DFT results

crystal; space group; system; theory; remark; result
anatase TiO2; I41/amd; interstitial Ag; DD-RSH-CAM; further charges may be stable; "0–0 transition energy for hole capture starting from charge state +1 2.44 eV; Franck–Condon shift for hole capture at charge +1 1.11 eV; mean energy of the phonons coupled to hole capture by a centre of charge +1 67 meV; S (Huang–Rhys, lower bound) for h⁺ capture at q = +1 16.5; classical energy barrier for hole capture by multiphonon emission at charge +1 0.40 eV; photoluminescence peak energy for radiative recombination of a valence-band hole with the defect in charge state +1 1.33 eV"
SnAu2K2S4; P-1; S-site F (F(S)), Wyckoff 2i, at 0.21 0.5 0.26 in direct coordinates; r2SCAN+rVV10 with HSE06 band edges; -; "zero-phonon line (ZPL) for electron capture at q = 0 1.40 eV; Franck-Condon shift dFC for capture of an electron by a center of charge 0 0.85 eV; mean phonon energy of the q → q − 1 electron-capture transition with q = 0 19 meV; lower-bound estimate of the Huang–Rhys parameter S for electron trapping in charge state 0 45.8; classical energy barrier to non-radiative electron capture by the defect in charge state 0 0.09 eV; peak photon energy emitted if electron capture by the 0 charge state is radiative 0.55 eV"